decomposition of surface-bound HCHO to surface-bound HCO and hydrogen adatom on Ru(10$\bar{1}$1) by harmonic transition-state theory on optB88-vdW//rev-vdW-DF2 (remark: the same calculation in rev-vdW-DF2 missed its lab check on barriers) → log10 k$_{fwd}$ (s⁻¹) at 200 °C 12.3, log10 k$_{fwd}$ (s⁻¹) at 300 °C 12.4, log10 k$_{fwd}$ (s⁻¹) at 400 °C 12.6, log10(k$_{rev}$/s⁻¹) at 300 °C, per site at unit coverages 7.5, log10 of the reaction probability per gas-surface collision at 300 °C 0.0
the reaction Rh(acac)(CO)2* → Rh(CO)2* + acac* on Rh(111) precovered with 5.1 H per nm², 1.57 nm² cell, acac: acetylacetonate by harmonic transition-state theory on optB88-vdW//rev-vdW-DF2 (remark: the same calculation in rev-vdW-DF2 missed its lab check on clean surfaces' barriers; DFT didn't follow the whole path; may be too fast, as any rise to the separated fragments isn't counted) → log10 k$_{fwd}$ (s⁻¹) at 200 °C 2.3, log10 k$_{fwd}$ (s⁻¹) at 300 °C 4.2, log10 k$_{fwd}$ (s⁻¹) at 400 °C 5.6, log10 of the reactive sticking coefficient at 300 °C, neglecting site blocking by the layer 0.0
elementary step SiH$_3$N(C(CH$_3$)(NCH$_3$))(CH$_3$)* → SiH$_3$* + Me-amd* on the silicon-terminated (111) surface of NiSi$_2$, Me-amd: N,N'-dimethylacetamidinate by harmonic transition-state theory on optB88-vdW//rev-vdW-DF2 (remark: the same calculation in rev-vdW-DF2 missed its lab check on barriers; it probably has a faster way to split) → log10 k$_{fwd}$ (s⁻¹) at 200 °C 8.1, log10 k$_{fwd}$ (s⁻¹) at 300 °C 8.8, log10 k$_{fwd}$ (s⁻¹) at 400 °C 9.3, log10(k$_{rev}$/s⁻¹) at 300 °C, per site at unit coverages 1.5, log10 of the reaction probability per gas-surface collision at 300 °C -0.6
decomposition of surface-bound CH$_3$C(O)CHC(CH$_2$)O to surface-bound CH$_2$C(O)CHC(CH$_2$)O and hydrogen adatom on Co(0001) by harmonic transition-state theory on rev-vdW-DF2 (remark: this method missed its lab check on barriers) → log10 k$_{fwd}$ (s⁻¹) at 200 °C 6.0, log10 k$_{fwd}$ (s⁻¹) at 300 °C 7.2, log10 k$_{fwd}$ (s⁻¹) at 400 °C 8.1, log10(k$_{rev}$/s⁻¹) at 300 °C, per site at unit coverages 5.6